Calculated properties

According to r2SCAN+rVV10, the band of the Si-O stretch of OH bonded to Si (mixed with the motion of the slab's own bonds; the 2nd highest in wavenumber of 3 such; 3 modes per cell) at the reacting site after the step O-H* + O-Ru(C5H5)* → (O)2Ru* + CpH (earlier: RuCp2 binds at O-H and loses Cp as CpH) on amorphous SiO2 with 4.1 OH per nm² (1.5 nm² cell) (remark: such values missed their lab check in r2SCAN+rVV10; one small patch, and a learned potential made the glass; the product may have lower forms) has a harmonic band position averaged over modes with intensities as weights of 963 cm⁻¹ and a harmonic wavenumber ν̃ of the deuterated analogue (D instead of H) of 943 cm⁻¹.
According to rev-vdW-DF2, the band of the bend of SiH bonded to three Si (6 modes per cell) at the reacting site after the step N-H* + HfCl4 → N-HfCl3* + HCl on silicon (100)-(2×1) surface with one NH2 group and one hydrogen atom per dimer and the groups lined up on one side of the row (1.2 nm² cell) (remark: the product may have lower forms) has a harmonic band position averaged over modes with intensities as weights of 595 cm⁻¹.